Computed values

Task: estimate the GGA-PBEsol result for cubic Ti3AlGe in Pm-3m, no. 221.
Answer: density of states within about 0.2 eV of the Fermi level 0.930 states/eV per atom, shear modulus (Hill average) 43.09 GPa, Young's modulus (Hill average) 112.7 GPa, elastic constant C11 273.7 GPa, elastic constant C12 9.16 GPa and elastic constant C44 15.51 GPa

Q: What does GGA-PBE give for D022 vanadium trialuminide?
A: The density of states within about 0.2 eV of the Fermi level is 0.206 states/eV per atom and the mean Fermi velocity is 2.123 10⁵ m/s.

Task: estimate the GGA-PBEsol result for B2 TiOs in Pm-3m, no. 221.
Answer: density of states within about 0.2 eV of the Fermi level 0.214 states/eV per atom, Drude plasma energy (mean over directions) 4.644 eV and resistivity times mean free path, ρλ (mean over directions) 18.22 10⁻¹⁶ Ω m²

Task: estimate the PBEsol+SOC result for kotulskite (PdTe) in P63/mmc (-3.6% uniaxial strain along [0001]).
Answer: density of states within about 0.2 eV of the Fermi level 0.522 states/eV per atom and mean Fermi velocity 5.592 10⁵ m/s

Task: estimate the GGA-PBEsol result for B2 IrAl in Pm-3m (remark: doubtful).
Answer: density of states within about 0.2 eV of the Fermi level 0.233 states/eV per atom and mean Fermi velocity 3.947 10⁵ m/s

Q: What does GGA-PBE give for hexagonal Mo3Ir in P-6m2, no. 187?
A: The density of states within about 0.2 eV of the Fermi level is 0.946 states/eV per atom and the mean Fermi velocity is 4.154 10⁵ m/s.

Q: What does r2SCAN meta-GGA give for trigonal HfTa2C3 in P-3m1, no. 164?
A: The density of states within about 0.2 eV of the Fermi level is 0.249 states/eV per atom, the shear modulus (Hill average) is 228.0 GPa, the Young's modulus (Hill average) is 548.4 GPa, the elastic constant C11 is 598.8 GPa, the elastic constant C12 is 143.1 GPa and the elastic constant C13 is 177.4 GPa.

Q: What does WC give for rocksalt scandium nitride in Fm-3m, no. 225 (+2.4% [110] uniaxial strain, lateral dimensions fixed)?
A: The density of states within about 0.2 eV of the Fermi level is 0.027 states/eV per atom.

Task: estimate the r2SCAN meta-GGA result for cubic LiAg2Si in Fm-3m, no. 225.
Answer: density of states within about 0.2 eV of the Fermi level 0.235 states/eV per atom and mean Fermi velocity 11.29 10⁵ m/s

Q: What does GGA-PBEsol give for cubic LiMgPdSn in F-43m, no. 216?
A: The density of states within about 0.2 eV of the Fermi level is 0.268 states/eV per atom, the mean Fermi velocity is 9.807 10⁵ m/s, the shear modulus (Hill average) is 41.67 GPa, the Young's modulus (Hill average) is 107.2 GPa, the elastic constant C11 is 109.0 GPa and the elastic constant C12 is 70.85 GPa.

Task: estimate the DFT-LDA result for Ni3N in P6322.
Answer: density of states within about 0.2 eV of the Fermi level 0.563 states/eV per atom

Task: estimate the r2SCAN meta-GGA result for B32 LiCd.
Answer: density of states within about 0.2 eV of the Fermi level 0.315 states/eV per atom and mean Fermi velocity 10.83 10⁵ m/s